First-principles data

| crystal | case | method | remark | result |
|---|---|---|---|---|
| reaction Rh(CH2CHCHCH2)(Cp)* + O* → Rh(cyclo[CCHCHCHCH])(CH2CHCHCH2)* + OH* on Rh(100) | - | harmonic transition-state theory on rev-vdW-DF2 | this method missed its lab check on barriers; an adsorbate's ring lies on the surface, and has nearly left its metal; a lower path, on which other bonds change too, may exist | base-10 logarithm of the per-site forward rate constant in s⁻¹ at 200 °C and unit coverages -4.4; base-10 logarithm of the per-site forward rate constant in s⁻¹ at 300 °C and unit coverages -1.5; base-10 logarithm of the per-site forward rate constant in s⁻¹ at 400 °C and unit coverages 0.6; log₁₀(k_−1/s⁻¹), reverse step, per site with θ = 1 for each reacting adsorbate, T = 300 °C -7.1 |
| the reaction Ir(cyclo[C(CH2CH2)CHCHCHCH])(chd)* → Ir(chd)* + cyclo[C(CH2CH2)CHCHCHCH]* on Ir(100) | chd: 1,3-cyclohexadiene | harmonic transition-state theory on rev-vdW-DF2 | this method missed its lab check on barriers; an adsorbate's ring lies on the surface, and has nearly left its metal | log10(k_f/s⁻¹) at 200 °C 5.6; log10(k_f/s⁻¹) at 300 °C 6.9; log10(k_f/s⁻¹) at 400 °C 7.8 |
| reaction Mo(cyclo[C(CH2)CHCHCHCHCH])(PhMe)* → Mo(PhMe)* + cyclo[C(CH2)CHCHCHCHCH]* on Mo(110) | - | harmonic transition-state theory on r2SCAN+rVV10//rev-vdW-DF2 | the same calculation in rev-vdW-DF2 missed its lab check on barriers; an adsorbate's ring lies on the surface, and has nearly left its metal | log10(k_f/s⁻¹) at 200 °C 6.3; log10(k_f/s⁻¹) at 300 °C 7.5; log10(k_f/s⁻¹) at 400 °C 8.4; log₁₀(k_−1/s⁻¹), reverse step, per site with θ = 1 for each reacting adsorbate, T = 300 °C 2.6 |
| surface reaction (CH3)2NNH2_ads → CH3N(CH2)NH2_ads + H_ads on Ru(0001) with 2.9 × 10¹⁴ cm⁻² of preadsorbed PF3 | 1.02 nm² cell | harmonic transition-state theory on optB88-vdW//rev-vdW-DF2 | the same calculation in rev-vdW-DF2 missed its lab check on clean surfaces' barriers; may be too fast, as any rise to the separated fragments isn't counted | log10(k_f/s⁻¹) at 200 °C 5.3; log10(k_f/s⁻¹) at 300 °C 6.6; log10(k_f/s⁻¹) at 400 °C 7.5 |